Crystal	Case	Functional	Strain energy E$_s$ [meV/atom]	Uniaxial stress (tension positive) [N/m]
Bi$_2$GeSTe$_3$	two-dimensional structure, in-plane uniaxial ε = +4.5%, ⊥ shortest lattice translation	DFT-LDA	10.06	3.489